Simulation summary

PET-MAD-S 1.6 (machine-learned potential) gives monoclinic Sc5Si4 (C2/m) a K_0 of 86 GPa.